DFT results

[r²SCAN+rVV10 with HSE06 band edges] tetragonal copper zinc germanium sulfide (110) grown on tetragonal HgCdTe₂(112) [zincblende (110)]: barrier height for holes going from Cu₂ZnGeS₄ to HgCdTe₂ = -0.31 eV, barrier height for electrons going from HgCdTe₂ to Cu₂ZnGeS₄ = 0.92 eV
[r²SCAN+rVV10 with HSE06 band edges] tetragonal zirconia(001) grown on tetragonal tribarium silicate (001): barrier height for holes going from ZrO₂ to Ba₃SiO₅ = -2.41 eV, barrier height for electrons going from Ba₃SiO₅ to ZrO₂ = -1.65 eV
[r²SCAN+rVV10 with HSE06 band edges] hexagonal cadmium sulfide (10-10) grown on tetragonal terbium phosphate (100) (remark: 4f levels left out): barrier height for holes going from CdS to TbPO₄ = 2.44 eV, barrier height for electrons going from TbPO₄ to CdS = -3.28 eV
[r²SCAN+rVV10 with HSE06 band edges] cubic zinc sulfide (100) grown on hexagonal zinc oxide (11-20): barrier height for holes going from ZnS to ZnO = 0.40 eV, barrier height for electrons going from ZnO to ZnS = 1.28 eV [experiment: the interface of ZnS with ZnO: valence band offset = 1.7 eV (ZnS's edge is the higher, film, 298 K, UPS), conduction band offset = 2.15 eV (ZnS's edge is the higher, film, 298 K, derived from measured valence offset and band gaps, UPS plus band gaps)]
[r²SCAN+rVV10 with HSE06 band edges] tetragonal magnesium fluoride (110) grown on hexagonal Ba₄Ta₂O₉(10-12): barrier height for holes going from MgF₂ to Ba₄Ta₂O₉ = -4.45 eV, barrier height for electrons going from Ba₄Ta₂O₉ to MgF₂ = -0.42 eV
[r²SCAN+rVV10] I-42d AgGaS2(103) on I-42d CuInSe2(103) (remark: not checked against measurements): barrier height for holes going from AgGaS₂ to CuInSe₂ = -0.83 eV, barrier height for electrons going from CuInSe₂ to AgGaS₂ = 0.74 eV
[r²SCAN+rVV10 with HSE06 band edges] cubic aluminum arsenide (110) grown on cubic zinc selenide (110): barrier height for holes going from AlAs to ZnSe = 0.57 eV, barrier height for electrons going from ZnSe to AlAs = 0.20 eV [experiment: the interface of AlAs with ZnSe: valence band offset = 0.2 eV (in size, (001) face, Se-rich interface)]
[r²SCAN+rVV10 with HSE06 band edges] tetragonal zinc diphosphide (001) grown on silica(001) (P4₁2₁2): barrier height for holes going from ZnP₂ to SiO₂ = 3.23 eV, barrier height for electrons going from SiO₂ to ZnP₂ = -2.20 eV
[r²SCAN+rVV10 with HSE06 band edges] C2/c Ta2O5(100) on P42/mnm Bi2MgO6(101): barrier height for holes going from Ta₂O₅ to Bi₂MgO₆ = 0.20 eV, barrier height for electrons going from Bi₂MgO₆ to Ta₂O₅ = 3.82 eV
[r²SCAN+rVV10 with HSE06 band edges] R-3m B(10-11) on F-43m InAs(111)A: barrier height for holes going from B to InAs = 0.28 eV, barrier height for electrons going from InAs to B = 2.04 eV
[HSE] tetragonal copper indium telluride (110) grown on tetragonal InGaSb₂(112) [zincblende (110)], lattice match 2 (remark: not checked against measurements): barrier height for holes going from CuInTe₂ to InGaSb₂ = -0.38 eV, barrier height for electrons going from InGaSb₂ to CuInTe₂ = 0.34 eV
[r²SCAN+rVV10 with HSE06 band edges] cubic gallium phosphide (110) grown on rhombohedral calcium stannate (01-12): barrier height for holes going from GaP to CaSnO₃ = 2.99 eV, barrier height for electrons going from CaSnO₃ to GaP = 0.40 eV